Calculated properties

Within DFT-r2SCAN, Pt4Si (P-421c, #114) is found to have a mean atomic volume of 15.0 A^3/atom.

Within DFT-r2SCAN, NaPdZn (P4/nmm) is found to have a mean atomic volume of 21.4 A^3/atom.

Within DFT-HSE06, Ra4AcThMo2O12 (Cc, #9) is found to have a mean atomic volume of 17.1 A^3/atom.

CaNiAu5As3 (Pm) (no spin) was studied in DFT-r2SCAN, where its mean atomic volume equals 18.7 A^3/atom.

Within r2SCAN+rVV10, BiRuF7 (Pnnm, #58) is found to have a mean atomic volume of 13.8 A^3/atom.

Within rev-vdW-DF2, BeBrCl (Cmc21) is found to have a mean atomic volume of 22.4 A^3/atom.

PmScSiO5 (P-1, #2) was studied in DFT-r2SCAN, where its mean atomic volume equals 12.5 A^3/atom.

Within DFT-r2SCAN, LaNbO (Pmmn) is found to have a mean atomic volume of 17.6 A^3/atom.